H_i near the o-Hf0.5Zr0.5O2(100)/a-SiO2 interface (4.1 Å into the orthorhombic Hf0.5Zr0.5O2 from interface 2, bonded to 1 O at charge +1, bonded to 1 Hf + 2 Zr at charge -1) was studied in HSE (remark: one site in one model; its depth differs with its charge; this method missed its lab check), where its ε(+1/-1) above the valence band of orthorhombic-phase Hf0.5Zr0.5O2 equals 4.20 eV, its transition level below conduction band of orthorhombic Hf0.5Zr0.5O2 (+1/-1) equals 1.37 eV, its +1/-1 CTL referenced to the VBM of amorphous SiO2 equals 4.59 eV and its separation between the amorphous SiO2 conduction-band edge and the +1/-1 trap level, EC − Et equals 2.88 eV.

An unsupported 0.48-nm-thick nanosheet with (0001) faces, made of MoP [P-6m2, hexagonal] (3 atomic layers thick, Mo-terminated top and bottom, current in the [11-20] direction at 300 K) was studied in PBEsol + non-self-consistent spin-orbit coupling on rescaled r²SCAN geometries (remark: not checked against measurements), where its ballistic-limit G/W equals 7.66 G₀/nm, its G_ballistic/A equals 1.25 ×10¹⁵ S/m², its ballistic conductance per area normalized to the bulk value equals 2.00 and its conductivity normalised by its bulk value at the same constant τ equals 1.58.

The reaction [C2H5O]* + MoCl5 → Cl* + [C2H5O]MoCl4 at a full inhibitor layer of ethanol (bound by EtOH → C2H5O* + ½ H2; 6.7 per nm²) on TiN (100), bare (surface cell area 1.78 nm², p = 10 Pa) was studied in transition-state theory on optB88-vdW//r²SCAN+rVV10 (remark: not checked against measurements; each molecule is taken to wait as the bound ion; from a constrained structure, not a true saddle; with estimated vibrations), where its log10 of the reaction probability at 400 °C equals -11.8.

CoAl thermal ALD on Al/Co-terminated CoAl(110) with Co(Me-amd)2/purge/Al(C2H5)3/purge cycles (doses: 10 Pa for 2 s then 100 Pa for 10 s, with 5 s purges, Me-amd: N,N'-dimethylacetamidinate) was studied in a mean-field microkinetic model on rev-vdW-DF2 (worse than guessing on published processes) (remark: this model missed its lab check; the model has no sink for the precursor's carbon, so any that stays limits growth; the cycles deposit an excess of the co-reactant's metal, with solid C favoured; the co-reactant alone keeps depositing its own metal), where its net GPC (Al, 300 °C) equals 4.3 atoms/nm², its net GPC (Co, 300 °C) equals 0.00 atoms/nm², its net GPC (Al, 400 °C) equals 83 atoms/nm² and its net GPC (Co, 400 °C) equals 0.00 atoms/nm².

Within r²SCAN+rVV10//rev-vdW-DF2, the reaction AlH3(N(CH3)3)* → AlH2(N(CH3)3)* + H* on Ir(111) (remark: the same calculation in rev-vdW-DF2 missed its lab check; it probably has a faster way to split) is found to have a forward activation barrier from the adsorbed reactant of 0.14 eV and an energy of the activated complex relative to the reactant in the gas phase of -5.14 eV.

rock salt AlN with Ca on 4.17% of the cation sites and O on 4.17% of the anion sites (stress-free, one quasi-random Al46Ca2N46O2 cell) was studied in r²SCAN+rVV10, where its average Bader charge of Al equals 2.54 e, its average Bader charge of Ca equals 1.38 e, its average Bader charge of O equals -1.75 e and its average Bader charge of N equals -2.52 e.

Within r²SCAN+SOC + Boltzmann transport with a constant relaxation time, Pt2Mo [Immm, orthorhombic] (r2SCAN-relaxed structure, a < b < c) (remark: the same calculation in r2SCAN missed its lab check on Hall coefficients for a constant mean free path; the lattice has imaginary phonons at 295 K in one or more functionals; so anisotropic that a polycrystal's value can lie far from the mean) is found to have a weak-field ordinary Hall coefficient at 295 K with the magnetic field along the a axis of 3.67 ×10⁻¹⁰ m³/C, a weak-field ordinary Hall coefficient at 295 K with the magnetic field along the b axis of 0.654 ×10⁻¹⁰ m³/C, a low-field ordinary RH (295 K, H ∥ c) of 1.34 ×10⁻¹⁰ m³/C and a directional mean of the ordinary Hall coefficient for ωcτ ≪ 1 at 295 K (RH < 0 for electrons) of 1.89 ×10⁻¹⁰ m³/C.

Within binary-encounter-Bethe (BEB) theory on Hartree-Fock orbitals with an ωB97M-V threshold, gaseous Ni(PF3)3 (name: tris(trifluorophosphine)nickel) (remark: not checked against measurements; its ionization threshold is unsure; Hartree-Fock's electronic state may differ from DFT's) is found to have a total ionization cross section at an incident electron energy of 10 eV of 0.167 Å², a total ionization cross section at an incident electron energy of 12 eV of 0.425 Å², a total ionization cross section at an incident electron energy of 15 eV of 0.951 Å², a total ionization cross section at an incident electron energy of 20 eV of 2.24 Å², a total ionization cross section at an incident electron energy of 30 eV of 7.10 Å² and a total ionization cross section at an incident electron energy of 50 eV of 13.2 Å².

An O atom (bonded to 4 In; 3.03 Å from the defect) at an O vacancy holding one H (charge +1; as H on metal; the missing O was bonded to 3 In; nearest metals In at 1.8 Å, In at 2.2 Å, In at 2.3 Å, In at 3.2 Å and In at 3.6 Å) in a-In–Ga–Zn–O with cation ratio In:Ga:Zn = 10:1:1 was studied in r²SCAN (remark: such values missed their lab check; a learned potential made the glass), where its ¹⁷O quadrupolar coupling constant C_Q equals -1.35 MHz and its η (EFG) equals 0.31.

Within r²SCAN+rVV10, the reaction B-N + HF → B-F + H-N of one molecule with one B-N bond in amorphous SiBCN containing 8 atomic percent hydrogen (modeled as Si28B24N54C8H10) (single representative site, initially r(B–N) = 1.43 Å, 3 N on the attacked B, 3 B on the leaving N, angles to the bond 111°/123°, final state (FS)) (remark: the glass is a bond-switching model; the attacked bond doesn't fully break) is found to have an atoms-in-molecules (AIM) charge on the B undergoing attack of 2.34 e, a Bader charge q(N) of the leaving atom of -2.00 e, a Bader charge on the F atom of the molecule of -0.86 e and a partial charge (Bader) on the transferred H of 0.49 e.

Within RPBE + dilute-defect thermodynamics, a vanadium-on-Al antisite in VAl3 [I4/mmm, tetragonal] (TiAl3 prototype (D022), site multiplicity 2, site point group 4/mmm) (remark: not checked against measurements) is found to have an E_f^eff (300 °C, stoichiometric) of 1.17 eV, an apparent activation energy of defect formation at 300 °C for a 0.2 at.% Al excess of 2.73 eV and an apparent activation energy of defect formation at 300 °C for a 0.2 at.% V excess of 0.00 eV.

Within optB88-vdW//rev-vdW-DF2, Mo(CO)6(g) + 3 O2(g) → Mo(s) + 6 CO2(g) (remark: this method missed its lab check, putting depositions too far uphill) is found to have an electronic contribution to the reaction energy of -13.81 eV, a Gibbs reaction energy at 200 °C, all gases at 1 bar each of -14.48 eV, a Gibbs reaction energy at 300 °C, all gases at 1 bar each of -14.65 eV and a Gibbs reaction energy at 400 °C, all gases at 1 bar each of -14.81 eV.

polar orthorhombic (Pca21) ZrO2 with In on 12.5% of the cation sites and compensating vacancies on 3.12% of the O sites (stress-free, one quasi-random Zr28In4O62 cell, uniform polarization reversal through the tetragonal structure) was studied in r²SCAN+rVV10 (remark: this method missed its lab check; real films switch at far lower fields), where its intrinsic coercive field for forward switching, from the steepest slope of the energy path equals 9.4 MV/cm and its homogeneous-switching coercive field from the path's steepest slope, backward equals 6.0 MV/cm.

Within HSE06 on r²SCAN+rVV10 geometries, α-PbO2-type TiO2 with 2 Ga for Ti and 1 O vacancy in 8 formula units (lowest arrangement found, stress-free) (remark: the same calculation in r2SCAN+rVV10 missed its lab check; these methods wrongly put other TiO2 phases below rutile; the α-PbO2-type cell's phonons weren't tested) is found to have an energy difference ΔE relative to the rutile structure of 32.4 meV per formula unit.

Within PBEsol on HSE06 geometries, C incorporated on the Al sublattice adjacent to an Al vacancy defect (C_{Al}–Vac_{Al}) in α-Al2O3 [R-3c, rhombohedral] (charge +2, spin 2, about C1 symmetry, nucleus: Al with 6 O at 1.89 to 1.94 Å, part of the defect, 3.69 Å from the atom with the most spin) (remark: the ground state is unsure) is found to have an aluminum-27 nuclear quadrupole coupling eQV_zz/h of 3.40 MHz and a net spin within the atom's Voronoi cell of 0.000 electrons.

A Ga vacancy defect (Vac_{Ga}) in β-Ga2O3 (4-coordinate Ga site, mean Ga–O bond length 1.84 Å, spin-only moments 1 μB (charge 0) and 2 μB (charge -1), charge 0 in a higher-lying local minimum) was studied in DD-r²SCAN + one-dimensional multiphonon theory with HSE06 coupling (remark: one charge is never the lowest (negative U); may be a broken-symmetry spin state; the host also self-traps holes; from an extrapolated curve; other routes probably dominate; such values missed their lab check badly, and real capture can be far faster), where its hole capture cross-section σp at 300 K via direct multiphonon emission, defect charge q = -1 before capture equals 4.9e-16 cm².

LaNiIn4 [Cmcm] (r2SCAN structure, axes a < c < b) was studied in HSE, where its (ρ₀λ)_a, constant mean free path equals 15.7 ×10⁻¹⁶ Ω m², its product of bulk resistivity and electron mean free path for current along b, with constant mean free path equals 30.4 ×10⁻¹⁶ Ω m², its resistivity–mean free path product for transport along c, constant-λ approximation equals 18.7 ×10⁻¹⁶ Ω m² and its ρλ product (constant mean free path, from the direction-averaged conductivity) equals 20.0 ×10⁻¹⁶ Ω m².

Within r²SCAN+rVV10//rev-vdW-DF2, Si3H8(ads) → SiH3SiH2SiH2(ads) + H(ads) on CoSi(100) with mixed Co/Si termination (remark: the same calculation in rev-vdW-DF2 missed its lab check; an adsorbate has partly split; it probably has a faster way to split; no saddle was found on the path; the slab's lower magnetic state isn't used) is found to have a maximum energy along the proposed reaction path, relative to the adsorbed reactant of 0.34 eV.

Within RPBE//rev-vdW-DF2, CuCl adsorbed on the Al-terminated (001) face of θ-CuAl2 after chlorine preadsorption to 8.2 atoms per nm² (cell cross-section 1.46 nm^2) (remark: the same calculation in rev-vdW-DF2 missed its lab check on clean surfaces; the surface itself rearranges; an adsorbed state may be short-lived; it may split as it lands) is found to have an E_ads (negative if bound) of -0.77 eV and an adsorption energy difference from the bare surface (positive if weaker) of 1.96 eV.

HCl on 1 ML F-capped Si(111) (one F atop each top Si) (molecular adsorbate, areal density 0.87 nm⁻²) was studied in r²SCAN+rVV10 (remark: an idealized termination), where its sum of the net atomic Bader charges over the adsorbate equals 0.01 e and its vacuum level shift upon adsorption equals 0.16 eV.

Within optB88-vdW//rev-vdW-DF2, PFO* → PF* + O* on Rh(211) (remark: not checked against measurements) is found to have a ΔEr (each adsorbed species calculated separately) of -0.37 eV.

Within HSE, Sn incorporated on the Ga sublattice (Sn_{Ga}) in wurtzite GaN [P63mc, hexagonal] (defect charge of +1) is found to have a Sn self-force constant along the softest principal axis of 25.0 eV/Å², an on-site IFC of Sn (intermediate axis) of 27.1 eV/Å² and a largest eigenvalue of the on-site force-constant matrix of Sn of 27.1 eV/Å².

Within GGA-PBEsol, polar orthorhombic (Pca21) Hf0.5Zr0.5O2 with Nb on 12.5% of the cation sites and N on 6.25% of the anion sites (stress-free, one quasi-random Hf14Zr14Nb4O60N4 cell, single domain, axis 1 the long one and 3 along the polarization as counted from fluorite) (remark: not checked against measurements) is found to have an elastic constant C44 of 84 GPa, an elastic constant C55 of 87 GPa and an elastic constant C66 of 124 GPa.

As at an interstitial site (As_{i}) in zinc-blende InP was studied in HSE (remark: a lower state may be missing; a further charge may be stable; the guest may have taken a host atom's site; this method missed its lab check), where its minimum stable charge q_min equals 0.00 e.